Relaxed structures from a DFT study of O on As's site at the perfect screw dislocation in GaAs (F-43m)

They can include metastable forms and reference structures, such as a clean host or a free molecule. Learned potentials proposed many of the starting structures, and made any amorphous part.

The defect in the dipole's cell (As287Ga288O), relaxed in r2SCAN:
576
Lattice="21.2493 -19.6576 2.0034 20.655 19.6576 -2.0062 0 0 16.0337" pbc="T T T"
Ga 30.111 10.222 -0.974
As 13.838 9.359 -0.751
As 27.785 9.44 -0.765
Ga 13.835 6.903 -0.68
As 25.478 6.17 -0.577
Ga 16.155 10.182 -0.597
Ga 23.128 10.256 -0.574
As 16.154 12.636 -0.556
Ga 25.432 13.554 -0.596
As 18.512 6.124 -0.51
Ga 20.824 6.962 -0.495
As 20.813 9.419 -0.533
As 23.116 12.715 -0.508
Ga 18.461 13.475 -0.469
Ga 18.542 3.671 -0.366
As 18.437 15.929 -0.316
Ga 20.734 16.784 -0.29
Ga 33.571 0.158 0.007
Ga 40.697 0.399 0.03
As 20.642 19.233 -0.025
Ga 5.78 0.486 0.115
As 25.711 -3.65 0.377
Ga 14.121 -2.954 0.383
Ga 30.316 0.35 0.446
As 5.682 2.927 0.387
Ga 35.925 3.546 0.45
Ga 28.02 -2.803 0.468
As 33.6 2.652 0.62
Ga 7.998 3.705 0.621
As 11.852 -3.883 0.695
As 8.006 6.173 0.732
As 30.417 -6.91 0.831
Ga 11.811 -6.301 0.775
Ga 31.294 6.929 0.896
As 10.334 9.416 0.977
As 31.293 9.393 0.979
As 9.461 -6.977 1.119
Ga 10.326 6.953 1.059
Ga 32.716 -6.088 1.19
Ga 29.002 3.732 1.216
As 28.962 6.177 1.178
Ga 12.663 10.195 1.205
As 32.711 -3.597 1.284
As 12.723 2.789 1.329
Ga 26.623 10.268 1.279
As 15.015 6.097 1.369
Ga 24.311 6.989 1.433
As 17.324 9.379 1.424
As 24.3 9.448 1.412
As 26.618 12.734 1.358
Ga 14.985 13.443 1.441
Ga 7.038 -2.768 1.529
Ga 15.028 3.638 1.517
As 21.995 6.154 1.515
Ga 17.331 6.923 1.471
Ga 19.638 10.215 1.473
As 19.626 12.671 1.529
Ga 21.935 13.513 1.522
As 4.738 -3.642 1.586
Ga 35.045 -2.93 1.63
As 26.687 2.891 1.552
As 10.707 -0.566 1.662
As 19.714 2.852 1.673
Ga 22.02 3.697 1.652
As 21.898 15.967 1.685
Ga 26.704 0.424 1.846
Ga 12.942 0.373 1.917
As 34.899 -0.494 1.98
As 17.505 -0.449 2.019
As 24.408 -0.392 1.953
Ga 2.267 0.438 2.008
Ga 19.802 0.403 1.959
Ga 37.212 0.37 2.035
As 6.949 -0.331 2.099
As 19.992 -16.809 2.301
Ga 22.296 -15.954 2.312
As 22.208 -3.687 2.282
Ga 17.571 -2.903 2.273
Ga 24.513 -2.832 2.317
As 22.278 -13.499 2.448
As 19.925 -6.991 2.442
Ga 22.238 -6.143 2.442
As 15.27 -3.752 2.404
As 37.158 2.808 2.404
Ga 4.525 3.733 2.409
Ga 17.602 -12.769 2.499
Ga 24.59 -12.657 2.519
As 17.612 -10.302 2.547
As 24.594 -10.198 2.547
Ga 19.927 -9.452 2.494
Ga 15.279 -6.209 2.541
As 15.284 -13.628 2.601
As 26.919 -6.895 2.603
As 29.285 -3.618 2.606
Ga 10.61 -2.914 2.614
Ga 26.908 -9.35 2.679
As 9.17 3.017 2.723
Ga 32.466 3.618 2.74
Ga 12.965 -9.488 2.761
As 12.969 -7.034 2.775
Ga 29.251 -6.081 2.784
As 32.474 6.088 2.839
Ga 30.069 0.593 2.984
Ga 30.116 10.237 3.032
Ga 9.068 0.611 3.07
As 11.519 6.116 3.133
As 33.916 -7.009 3.193
Ga 8.29 -6.104 3.187
As 30.122 3 3.244
Ga 11.519 3.648 3.228
Ga 27.799 6.978 3.234
As 27.791 9.441 3.247
Ga 13.838 6.925 3.332
As 13.829 9.385 3.262
As 8.312 -3.631 3.363
Ga 31.593 -2.9 3.363
As 25.477 6.176 3.427
Ga 16.153 10.186 3.414
Ga 23.124 10.249 3.434
Ga 25.428 13.545 3.404
Ga 25.504 3.719 3.541
As 18.504 6.114 3.499
Ga 20.818 6.955 3.511
As 20.809 9.412 3.475
As 16.147 12.639 3.458
As 23.113 12.707 3.499
Ga 18.457 13.48 3.543
As 36.236 -3.766 3.599
As 16.215 2.817 3.583
Ga 18.53 3.657 3.643
Ga 38.527 -2.909 3.713
Ga 3.541 -2.834 3.651
As 23.194 2.886 3.669
As 18.431 15.935 3.702
Ga 20.728 16.789 3.727
As 27.926 -0.341 3.878
Ga 23.262 0.435 3.933
As 38.45 -0.459 3.976
As 3.376 -0.394 3.996
As 20.976 -0.422 3.978
Ga 16.264 0.376 3.964
Ga 40.739 0.399 4.017
As 20.63 19.238 4.011
As 13.935 -0.479 4.068
Ga 5.644 0.441 4.079
Ga 33.914 0.356 4.11
As 23.471 -16.771 4.293
Ga 18.812 -16.002 4.337
As 18.739 -3.725 4.289
Ga 21.04 -2.872 4.255
Ga 18.763 -6.181 4.439
As 25.702 -3.634 4.383
Ga 14.077 -2.925 4.39
Ga 28.012 -2.774 4.448
As 31.688 -0.582 4.369
As 5.702 2.91 4.398
As 18.795 -13.545 4.482
As 25.757 -13.471 4.53
Ga 21.106 -12.698 4.461
As 21.103 -10.24 4.501
Ga 23.418 -9.397 4.535
As 16.454 -7.024 4.53
As 23.414 -6.938 4.473
Ga 35.977 3.628 4.47
Ga 14.138 -12.775 4.647
Ga 16.454 -9.482 4.567
Ga 25.73 -6.093 4.562
As 33.677 2.779 4.648
Ga 28.07 -12.648 4.699
As 14.145 -10.319 4.716
As 28.075 -10.196 4.705
As 11.744 -3.663 4.68
Ga 7.991 3.837 4.682
As 30.415 -6.965 4.85
Ga 11.76 -6.151 4.774
As 7.983 6.259 4.758
Ga 30.402 -9.417 4.935
Ga 31.287 6.933 4.904
As 10.337 9.417 4.993
As 31.291 9.396 4.983
As 9.452 -6.953 5.134
Ga 10.329 6.961 5.069
Ga 32.767 -6.295 5.205
As 28.96 6.172 5.219
As 32.81 -3.884 5.283
Ga 28.95 3.715 5.32
Ga 12.666 10.182 5.253
Ga 26.613 10.275 5.281
As 12.717 2.742 5.37
As 15.007 6.086 5.381
Ga 24.306 6.985 5.442
As 17.322 9.374 5.433
As 24.297 9.443 5.419
As 26.604 12.731 5.367
Ga 7.056 -2.809 5.505
Ga 15.025 3.618 5.537
As 21.992 6.153 5.521
Ga 17.328 6.916 5.482
Ga 19.638 10.214 5.482
As 19.628 12.672 5.537
Ga 14.982 13.442 5.461
Ga 21.94 13.516 5.53
As 4.743 -3.657 5.588
Ga 35.078 -2.963 5.613
As 26.641 2.918 5.568
Ga 9.03 0.56 5.679
As 19.714 2.851 5.677
Ga 22.021 3.698 5.655
As 21.907 15.974 5.693
Ga 26.727 0.473 5.838
Ga 19.79 0.401 5.932
As 17.504 -0.457 5.964
As 35.139 -0.517 5.988
As 6.821 -0.387 6.032
As 24.424 -0.38 5.965
Ga 37.375 0.369 6.049
Ga 12.849 0.334 6.134
Ga 2.268 0.437 6.059
As 19.998 -16.811 6.305
Ga 22.3 -15.961 6.316
As 22.209 -3.68 6.295
Ga 17.563 -2.907 6.267
Ga 24.512 -2.822 6.329
As 15.264 -3.759 6.384
As 37.19 2.807 6.404
Ga 4.522 3.732 6.393
As 22.281 -13.504 6.455
Ga 17.625 -12.736 6.511
Ga 24.592 -12.661 6.528
Ga 19.935 -9.438 6.506
As 19.928 -6.98 6.456
Ga 15.279 -6.215 6.536
Ga 22.239 -6.137 6.455
As 15.314 -13.571 6.62
As 17.623 -10.278 6.561
As 24.586 -10.206 6.555
As 26.9 -6.925 6.604
As 29.226 -3.654 6.583
Ga 12.962 -9.486 6.735
Ga 26.905 -9.381 6.68
As 12.962 -7.029 6.722
As 9.164 2.876 6.658
Ga 29.222 -6.108 6.779
Ga 10.609 -3.014 6.827
Ga 32.435 3.631 6.777
As 31.642 -0.597 6.927
As 32.462 6.099 6.851
Ga 30.112 10.231 7.043
As 10.693 -0.586 7.084
As 11.503 6.112 7.141
Ga 8.27 -6.111 7.206
Ga 31.567 -3.024 7.166
Ga 11.475 3.648 7.207
Ga 27.777 7.022 7.236
As 33.916 -7.03 7.272
As 30.114 2.883 7.283
Ga 13.833 6.907 7.348
As 13.833 9.365 7.288
As 27.78 9.467 7.253
As 8.271 -3.652 7.403
As 25.47 6.18 7.44
Ga 16.153 10.181 7.426
Ga 23.131 10.254 7.443
Ga 25.435 13.549 7.421
As 18.515 6.123 7.509
Ga 20.829 6.959 7.523
As 20.815 9.416 7.485
As 16.149 12.635 7.471
As 23.117 12.713 7.51
As 36.22 -3.767 7.624
As 16.244 2.821 7.599
Ga 25.488 3.725 7.583
Ga 18.457 13.477 7.553
Ga 38.512 -2.911 7.733
Ga 3.555 -2.827 7.657
As 23.18 2.888 7.682
Ga 18.546 3.669 7.653
As 18.429 15.931 7.712
Ga 20.726 16.785 7.734
As 27.757 -0.401 7.918
Ga 33.791 0.306 7.906
Ga 23.225 0.436 7.927
As 3.468 -0.382 8.021
As 20.931 -0.418 7.982
Ga 16.434 0.383 7.969
As 20.626 19.233 8.023
As 14.19 -0.5 8.056
As 38.443 -0.466 8.052
Ga 40.719 0.398 8.061
Ga 5.774 0.485 8.138
Ga 29.951 0.579 8.242
As 23.466 -16.768 8.307
Ga 18.83 -15.992 8.348
As 18.725 -3.718 8.297
Ga 21.028 -2.868 8.263
As 25.691 -3.655 8.388
Ga 14.124 -2.952 8.4
As 5.68 2.928 8.408
As 18.806 -13.539 8.489
As 25.759 -13.469 8.542
Ga 21.114 -12.697 8.468
As 21.106 -10.241 8.509
Ga 23.418 -9.4 8.545
As 16.442 -7.013 8.541
As 23.409 -6.946 8.482
Ga 18.754 -6.175 8.45
Ga 28.004 -2.816 8.481
Ga 35.967 3.6 8.458
Ga 16.447 -9.472 8.579
Ga 25.722 -6.107 8.569
As 33.662 2.727 8.626
Ga 7.996 3.706 8.641
Ga 14.13 -12.75 8.66
Ga 28.066 -12.625 8.744
As 14.127 -10.285 8.725
As 28.073 -10.177 8.73
As 11.854 -3.88 8.711
Ga 11.814 -6.297 8.791
As 8.005 6.175 8.753
Ga 30.405 -9.402 8.947
As 30.401 -6.944 8.853
Ga 31.293 6.95 8.92
As 10.331 9.423 9.004
As 31.295 9.409 8.998
As 9.462 -6.97 9.135
Ga 10.325 6.959 9.082
Ga 32.713 -6.154 9.216
As 28.946 6.251 9.215
Ga 12.654 10.221 9.247
As 32.704 -3.693 9.283
As 12.725 2.79 9.348
Ga 28.963 3.829 9.279
Ga 26.624 10.27 9.308
As 15.016 6.098 9.392
As 17.325 9.38 9.444
As 24.302 9.449 9.433
As 26.62 12.734 9.38
Ga 7.039 -2.769 9.547
Ga 15.03 3.639 9.537
As 21.999 6.152 9.536
Ga 17.334 6.923 9.491
Ga 24.313 6.991 9.458
Ga 19.639 10.215 9.491
As 19.626 12.671 9.547
Ga 14.971 13.462 9.458
Ga 21.935 13.511 9.54
As 4.74 -3.645 9.605
Ga 35.022 -2.924 9.607
As 26.671 2.905 9.569
As 10.71 -0.565 9.68
As 19.719 2.851 9.695
Ga 22.025 3.695 9.678
As 21.896 15.966 9.704
Ga 12.945 0.373 9.935
Ga 26.608 0.436 9.885
As 34.865 -0.493 9.971
As 17.511 -0.448 10.041
As 24.339 -0.394 9.98
Ga 2.255 0.437 10.041
Ga 19.809 0.403 9.988
As 6.951 -0.331 10.117
Ga 37.18 0.359 10.05
As 19.999 -16.808 10.322
Ga 22.3 -15.953 10.332
As 22.203 -3.687 10.301
Ga 17.574 -2.901 10.293
Ga 24.507 -2.832 10.336
As 15.272 -3.749 10.422
As 37.154 2.805 10.416
Ga 4.525 3.737 10.43
As 22.28 -13.498 10.467
Ga 17.621 -12.746 10.515
Ga 24.591 -12.657 10.538
Ga 19.933 -9.443 10.513
As 19.926 -6.985 10.461
Ga 22.237 -6.14 10.464
As 15.307 -13.589 10.614
As 17.62 -10.286 10.565
As 24.591 -10.199 10.565
As 26.909 -6.898 10.617
Ga 15.282 -6.204 10.56
As 29.262 -3.616 10.591
Ga 10.612 -2.913 10.632
Ga 26.903 -9.35 10.695
As 9.171 3.019 10.741
Ga 12.969 -9.478 10.78
As 12.972 -7.027 10.793
Ga 29.232 -6.069 10.788
Ga 30.125 0.565 10.753
Ga 32.474 3.631 10.76
As 32.481 6.097 10.852
Ga 9.07 0.613 11.086
Ga 30.118 10.239 11.057
Ga 8.292 -6.103 11.206
As 30.14 2.969 11.209
Ga 11.52 3.65 11.247
As 11.52 6.119 11.152
As 33.894 -6.975 11.258
Ga 31.562 -2.787 11.258
Ga 27.802 6.982 11.29
As 13.828 9.395 11.286
As 27.793 9.446 11.284
As 8.315 -3.63 11.381
Ga 13.838 6.931 11.352
Ga 16.151 10.197 11.43
Ga 25.429 13.544 11.425
As 18.507 6.113 11.517
As 25.48 6.178 11.456
Ga 20.82 6.954 11.53
As 20.811 9.411 11.492
Ga 23.126 10.248 11.454
As 16.141 12.652 11.472
As 23.115 12.705 11.516
As 36.2 -3.747 11.607
As 16.219 2.814 11.6
Ga 25.515 3.72 11.572
Ga 18.453 13.485 11.558
Ga 38.494 -2.902 11.732
Ga 3.541 -2.837 11.669
As 23.204 2.886 11.699
Ga 18.533 3.656 11.663
As 18.418 15.94 11.714
Ga 20.718 16.789 11.742
As 27.948 -0.295 11.827
As 38.367 -0.456 12.032
As 3.378 -0.395 12.018
As 20.984 -0.418 12.017
Ga 16.267 0.374 11.984
Ga 23.273 0.436 11.989
As 20.617 19.239 12.025
As 13.938 -0.479 12.087
Ga 33.676 0.273 12.079
Ga 5.645 0.442 12.098
Ga 40.678 0.396 12.057
As 23.469 -16.768 12.315
As 18.744 -3.722 12.31
Ga 21.046 -2.87 12.279
As 31.464 -0.623 12.324
Ga 18.807 -16.004 12.354
As 25.721 -3.617 12.395
Ga 14.079 -2.925 12.408
Ga 28.026 -2.708 12.437
As 5.704 2.913 12.416
As 18.797 -13.545 12.499
As 25.76 -13.463 12.549
Ga 21.108 -12.696 12.48
As 21.108 -10.236 12.52
As 16.456 -7.02 12.549
As 23.424 -6.93 12.492
Ga 18.765 -6.178 12.46
Ga 35.945 3.603 12.477
Ga 16.458 -9.477 12.586
Ga 23.424 -9.388 12.554
Ga 25.741 -6.073 12.58
Ga 14.144 -12.766 12.664
Ga 28.073 -12.634 12.719
As 14.148 -10.313 12.734
As 28.081 -10.177 12.722
As 11.745 -3.663 12.698
As 33.653 2.732 12.653
Ga 7.992 3.843 12.698
Ga 11.761 -6.151 12.794
As 7.986 6.267 12.773
As 30.417 -6.918 12.861
Ga 31.291 6.917 12.925
Ga 30.403 -9.378 12.954
As 10.338 9.434 13.005
As 31.291 9.384 13.003
Ga 10.331 6.974 13.084
As 9.454 -6.952 13.154
As 28.985 6.101 13.245
Ga 32.737 -6.154 13.258
As 32.731 -3.706 13.319
Ga 29.015 3.606 13.341
Ga 12.66 10.217 13.265
Ga 26.613 10.276 13.31
As 12.717 2.74 13.384
As 15.01 6.081 13.393
As 17.324 9.377 13.445
As 24.297 9.443 13.441
As 26.604 12.731 13.39
Ga 7.058 -2.81 13.52
As 21.992 6.153 13.542
Ga 17.328 6.918 13.496
Ga 24.307 6.984 13.466
Ga 19.639 10.216 13.496
As 19.629 12.674 13.548
Ga 14.98 13.463 13.476
Ga 21.941 13.517 13.544
As 4.745 -3.658 13.604
Ga 35.033 -2.948 13.626
As 26.673 2.904 13.593
Ga 15.025 3.615 13.551
Ga 9.034 0.56 13.693
As 19.717 2.851 13.697
Ga 22.024 3.699 13.677
As 21.909 15.974 13.702
Ga 26.837 0.461 13.864
As 17.506 -0.458 13.987
As 34.919 -0.516 14.028
As 6.826 -0.388 14.046
As 24.5 -0.373 14.006
Ga 19.792 0.4 13.961
Ga 12.847 0.332 14.15
Ga 2.26 0.439 14.073
Ga 37.207 0.352 14.104
As 19.985 -16.81 14.328
Ga 22.293 -15.958 14.336
As 22.224 -3.675 14.315
Ga 17.564 -2.908 14.287
Ga 24.532 -2.817 14.345
As 15.264 -3.76 14.403
As 37.152 2.796 14.424
Ga 4.523 3.737 14.409
As 22.285 -13.498 14.474
Ga 17.617 -12.745 14.526
Ga 24.599 -12.644 14.547
Ga 19.935 -9.439 14.524
As 19.933 -6.979 14.474
Ga 22.246 -6.133 14.473
As 15.306 -13.589 14.633
As 17.622 -10.284 14.579
As 24.607 -10.183 14.572
As 26.951 -6.863 14.62
Ga 15.278 -6.217 14.555
As 29.313 -3.493 14.6
Ga 26.929 -9.334 14.696
As 12.961 -7.033 14.741
As 9.165 2.876 14.672
Ga 12.962 -9.492 14.755
Ga 29.285 -5.99 14.794
Ga 10.608 -3.014 14.844
Ga 32.441 3.6 14.771
As 32.466 6.072 14.869
As 10.692 -0.587 15.101
Ga 8.27 -6.112 15.226
Ga 31.621 -2.579 15.243
Ga 11.475 3.648 15.22
As 11.504 6.112 15.151
Ga 27.795 6.986 15.245
As 33.908 -6.984 15.283
As 30.2 2.68 15.305
As 8.27 -3.653 15.42
As 36.204 -3.746 15.637
As 16.241 2.82 15.614
Ga 25.503 3.712 15.598
Ga 38.5 -2.911 15.749
Ga 3.557 -2.826 15.669
As 23.19 2.884 15.699
O 31.826 -0.697 15.818
Ga 23.26 0.432 15.948
As 38.41 -0.464 16.049
As 3.475 -0.381 16.026
As 20.955 -0.416 16.002
As 27.984 -0.389 15.96
Ga 16.427 0.382 15.984
As 14.185 -0.502 16.073
As 23.465 -16.765 16.323
As 18.729 -3.718 16.315
Ga 21.034 -2.867 16.279
Ga 18.803 -16.005 16.367
As 18.794 -13.549 16.506
Ga 21.106 -12.701 16.485
As 21.108 -10.243 16.525
As 23.422 -6.941 16.498
Ga 18.754 -6.176 16.466
As 25.763 -13.462 16.558
Ga 16.444 -9.479 16.596
Ga 23.422 -9.397 16.561
As 16.442 -7.018 16.558
Ga 25.74 -6.101 16.583
Ga 14.127 -12.767 16.676
As 14.126 -10.299 16.743
As 28.082 -10.161 16.745
Ga 28.07 -12.614 16.758
Ga 30.413 -9.379 16.958
